{"formula": "SnIrSe (100) surface", "sg": "P2₁/c, monoclinic", "case": "11.8 Å film", "xc": "PBEsol", "γ_surf [J/m2]": 1.21}
{"formula": "Ta₄PbCd₃O₁₄", "sg": "R-3m, rhombohedral", "xc": "r2SCAN", "ΔE_f [eV per atom]": -2.54}
{"formula": "AgAuSr (11-20) surface", "sg": "P-6m2, hexagonal", "case": "7.1 Å film", "xc": "HSE06", "theoretical bandgap [eV]": 0.00}
{"formula": "SnCdGe₂O₆", "sg": "C2/c, monoclinic", "xc": "MACE-MPA-0 (machine-learned potential)", "shear modulus (VRH average) [GPa]": 20.26, "Hill Young's modulus E_H [GPa]": 54.31, "Voigt-Reuss-Hill Poisson ratio ν_VRH": 0.340, "v_L (polycrystal) [km s⁻¹]": 3.972, "isotropic aggregate V_S [km s⁻¹]": 1.955, "θ_D from elastic constants [K]": 266.2}
{"formula": "CaTi2Ir3", "sg": "P4/mmm", "xc": "r2SCAN", "a-axis length [Å]": 3.061, "c-axis lattice parameter [Å]": 10.60, "density ρ [g/cc]": 11.91, "⟨d_NN⟩ [Å]": 2.678, "shortest interatomic distance [Å]": 2.567}
{"formula": "GaFe₆Ge", "sg": "P-6m2, hexagonal", "xc": "HISS", "remark": "doubtful: the cells may be in different spin or electronic states, so their differences needn't come from the stated change", "electronic DOS in a window of about ±0.4 eV centered on the Fermi energy [states/eV per atom]": 0.293, "spin polarization ratio near the Fermi energy [%]": -21.50, "maximum local spin moment [μB]": 2.987}
{"formula": "SnZrHf", "sg": "P31m, trigonal", "case": "sodium on the hafnium site, 1 in 9", "xc": "HSE06", "electronic DOS in a window of about ±0.4 eV centered on the Fermi energy [states/eV per atom]": 0.471}
{"formula": "NiSrF₄", "sg": "Cmc2₁, orthorhombic", "xc": "HISS", "remark": "not the ground state", "maximum local spin moment [μB]": 1.816}
{"formula": "PdPt₃Ca₂Si₄", "sg": "C222, orthorhombic", "xc": "SG4", "electronic DOS in a window of about ±0.4 eV centered on the Fermi energy [states/eV per atom]": 0.428}
{"formula": "ordered Zr₀.₅Ti₀.₅VN₂", "sg": "R-3m, rhombohedral", "xc": "SevenNet-0 (machine-learned potential)", "shear modulus (VRH average) [GPa]": 66.67, "Hill Young's modulus E_H [GPa]": 183.5, "elastic stiffness constant C11 [GPa]": 363.8, "elastic stiffness constant C12 [GPa]": 241.7, "elastic stiffness constant C13 [GPa]": 194.2, "elastic stiffness constant C33 [GPa]": 281.5}
{"formula": "RuS", "sg": "P4/nmm, tetragonal", "xc": "HSE06+D3(BJ)", "remark": "doubtful: it includes the strain energy of another functional's geometry", "ΔE_f [eV per atom]": -0.48}
{"formula": "Ga₃PtSr", "sg": "I4mm, tetragonal", "xc": "HSE06", "electronic DOS in a window of about ±0.2 eV centered on the Fermi energy [states/eV per atom]": 0.354}
{"formula": "Ga₃Pt₁₂Mg", "sg": "P4/mmm, tetragonal", "xc": "r2SCAN", "a-axis length [Å]": 3.916, "c-axis lattice parameter [Å]": 15.63}
{"formula": "SrMg2Zn9", "sg": "C2/m", "case": "neutral Zn vacancy (site 2 of 3), 36-atom cell", "xc": "HSE06", "electronic DOS in a window of about ±0.4 eV centered on the Fermi energy [states/eV per atom]": 0.257}
{"formula": "Sc₂Se₃ (010) surface", "sg": "Fddd, orthorhombic", "case": "10.7 Å film", "xc": "PBEsol", "VBM depth below vacuum [eV]": 5.35}
{"formula": "WV₂", "sg": "Fd-3m, cubic", "case": "chromium on the vanadium site, 1 in 16", "xc": "r2SCAN+rVV10", "electronic DOS in a window of about ±0.4 eV centered on the Fermi energy [states/eV per atom]": 0.684}
{"formula": "SnCl₂", "sg": "C2/m, monoclinic", "case": "neutral interstitial tin, 27-atom cell, Cl-rich", "xc": "optB86b-vdW", "remark": "doubtful: it includes the strain energy of another functional's geometry", "E_f [eV]": 4.78}
{"formula": "Ta2WMn", "sg": "P4/mmm", "case": "(110) surface, 8.8 Å film", "xc": "WC", "work function [eV]": 4.76}
{"formula": "Sr2AuZn3", "sg": "Fmmm", "case": "neutral Au vacancy, 36-atom cell, from the pure elements", "xc": "r2SCAN", "E_f [eV]": 1.85}
{"formula": "D024 Pd₃Ti", "sg": "P6₃/mmc, hexagonal", "case": "ruthenium on the titanium site (site 1 of 2), 1 in 12", "xc": "MACE-MPA-0 (machine-learned potential)", "ΔE_sub [eV]": 3.22}
{"formula": "Ru2Rh3Co5", "sg": "P3m1", "xc": "OFR2", "electronic DOS in a window of about ±0.4 eV centered on the Fermi energy [states/eV per atom]": 1.158, "spin polarization ratio near the Fermi energy [%]": -15.76, "maximum local spin moment [μB]": 1.826}
{"formula": "Cu₂Ca₃", "sg": "P4/mbm, tetragonal", "case": "zinc on the copper site, 1 in 12", "xc": "PET-MAD-S 1.6 (machine-learned potential)", "ΔE_sub [eV]": -0.35}
{"formula": "SnCu₄Au₄", "sg": "I4/m, tetragonal", "xc": "PBEsol", "electronic DOS in a window of about ±0.2 eV centered on the Fermi energy [states/eV per atom]": 0.301}
{"formula": "SnCa₄P", "sg": "P4/mmm, tetragonal", "case": "neutral calcium-on-tin antisite defect, 24-atom cell, from the pure elements", "xc": "PET-OMAD-S (machine-learned potential)", "E_f [eV]": 4.95}
{"formula": "Rh₃MnZr₄ (110) surface", "sg": "P4/mmm, tetragonal", "case": "9.1 Å film", "xc": "HSE06", "remark": "doubtful: it includes the strain energy of another functional's geometry", "γ_surf [J/m2]": 1.81}
{"formula": "Zn₄YCa", "sg": "Immm, orthorhombic", "xc": "PET-OMat-S (machine-learned potential)", "atomic volume [Å³ per atom]": 21.0}
{"formula": "WNbSi₃C₅", "sg": "P3m1, trigonal", "case": "phosphorus on the carbon site (site 4 of 5), 1 in 20", "xc": "r2SCAN", "electronic DOS in a window of about ±0.4 eV centered on the Fermi energy [states/eV per atom]": 0.327}
{"formula": "AlGaCuTa", "sg": "Pmmm, orthorhombic", "case": "neutral tantalum vacancy, 32-atom cell", "xc": "PBEsol", "electronic DOS in a window of about ±0.4 eV centered on the Fermi energy [states/eV per atom]": 0.292}
{"formula": "Li3LaAs2", "sg": "P-3m1", "case": "(10-10) surface, 11.2 Å film", "xc": "vdW-DF2", "E_vac − E_CBM [eV]": 3.81}
{"formula": "MnTa2F12", "sg": "P-1", "xc": "rVV10", "shear modulus (VRH average) [GPa]": 12.32, "Hill Young's modulus E_H [GPa]": 30.34, "maximum local spin moment [μB]": 4.362, "Voigt-Reuss-Hill Poisson ratio ν_VRH": 0.231}
{"formula": "ordered Cd₀.₂Hg₀.₈S₀.₄Se₀.₆", "sg": "I-4m2, tetragonal", "xc": "Stillinger-Weber (force field)", "atomic volume [Å³ per atom]": 26.8}
{"formula": "WP2", "sg": "C2/m", "case": "(010) surface, 9.4 Å film", "xc": "optB88-vdW", "electronic DOS in a window of about ±0.2 eV centered on the Fermi energy [states/eV per atom]": 0.447}